{"formula": "double perovskite InNaCs2Br6", "xc": "r²SCAN+D3(BJ)", "ε(0)": 7.7}
{"formula": "NbVSe5", "sg": "C2", "xc": "PET-OMat-S (machine-learned potential)", "bulk modulus [GPa]": 48}
{"formula": "AgSc2Cd", "sg": "P4/mmm", "xc": "PET-OMat-S (machine-learned potential)", "remark": "without LO-TO splitting", "highest Γ-point phonon frequency [cm⁻¹]": 196}
{"formula": "ReRbCl6", "sg": "R-3", "xc": "MS-B86bl", "DOS within ~0.2 eV of E_F [states/eV per atom]": 0.605, "spin polarization around the Fermi energy [%]": 100, "largest single-site spin moment (m_max) [μB]": 1.634}
{"formula": "LaHF2", "sg": "R3m", "xc": "HSE06+D3", "density [g/cm3]": 5.677, "average nearest-neighbor distance ⟨d_NN⟩ [angstrom]": 2.367, "a-axis lattice constant [angstrom]": 3.923, "lattice constant c [angstrom]": 11.71, "mean distance d_avg of the 6 nearest atoms from the F site [angstrom]": 2.548}
{"formula": "Cd2I3Cl3", "sg": "C2", "case": "+2% biaxial strain in the (001) plane", "xc": "HSE06", "computed E_g [eV]": 3.37}
{"formula": "Ba2SiGeO6", "sg": "P2_1", "xc": "GW (G0W0 from r²SCAN)", "computed E_g [eV]": 6.53}
{"formula": "Fr2TlInI6", "sg": "Fm-3m", "xc": "PBEsol", "electron effective mass [m_e]": 0.22}
{"formula": "W2VTa", "sg": "P2/m", "case": "same cell size and shape as TaNbW2", "xc": "r2SCAN", "resistivity ρ at 300 K [micro-ohm cm]": 14.4}
{"formula": "SnPt10Ge", "sg": "P-1", "xc": "r2SCAN", "lowest ω_opt(Γ) (< 0 if imaginary) [cm⁻¹]": -26.25}
{"formula": "Ti5In", "sg": "P-62m", "case": "-1% biaxial strain in the (0001) plane", "xc": "SevenNet-l3i5 (machine-learned potential)", "remark": "without LO-TO splitting", "highest Γ-point phonon frequency [cm⁻¹]": 191}
{"formula": "NbZrSi", "sg": "Ima2", "xc": "PET-MAD-S 1.6 (machine-learned potential)", "lowest ω_opt(Γ) (< 0 if imaginary) [cm⁻¹]": 143.9}